Al2Ba3P4(101) (No. 62) | r²SCAN | specific surface energy: 0.56 J/m^2
Ir2TaMg(110) (No. 225) | r²SCAN | CO adsorption energy using the regularized-restored SCAN (r²SCAN) functional: -2.12 eV
ordered ZnTe0.25Se0.75 (No. 160) | r²SCAN | calculated density: 5.38 g/cm^3 | signed distance to the hull of all other phases (positive above): 23 meV per atom | cohesion energy: 2.72 eV per atom
BaSr2MgSi2O8 (P-3m1), (01-11) surface | band alignment in G0W0 (on r²SCAN's bands) (remark: about 2.4 eV more on a face of like energy) | G0W0 ionization potential of the most stable surface: 5.79 eV | EA (G0W0, most stable surface): -2.14 eV
MgGeAs2 (No. 122) | r²SCAN | calculated density: 4.15 g/cm^3 | signed distance to the hull of all other phases (positive above): 8 meV per atom | cohesion energy: 3.19 eV per atom
Ruddlesden–Popper Zr2Ba3O7(001) | band alignment in G0W0 (on r²SCAN's bands) | E_vac − E_VBM at the G0W0 level: 5.20 eV | G0W0 electron affinity: -0.02 eV
CdAs2 (No. 98) | r²SCAN+rVV10 | shear modulus: 22 GPa | Young's modulus E: 57 GPa
GaCdCuTe3 (No. 8) | HSE | formation enthalpy: -0.46 eV per atom
6H-BaRuO3 (P63/mmc) | r²SCAN | calculated density: 7.07 g/cm^3 | signed distance to the hull of all other phases (positive above): -27 meV per atom | cohesion energy: 5.42 eV per atom | electronic density of states at the Fermi level N(E_F): 0.24 per eV per atom
Ca5Pd2 (C2/c) | r²SCAN | calculated density: 3.26 g/cm^3 | signed distance to the hull of all other phases (positive above): -4 meV per atom | cohesion energy: 3.14 eV per atom | electronic density of states at the Fermi level N(E_F): 0.57 per eV per atom
Ga6Ba5O14(111) (No. 36) | r²SCAN (remark: with the H2O split) | cation-site H2O adsorption energy: -1.66 eV | adsorption energy difference (CO minus H2O) at a metal or metalloid cation site: 1.39 eV
ordered Sn0.75Ge0.25O2 (No. 71) | rev-vdW-DF2 | formation enthalpy: -1.75 eV per atom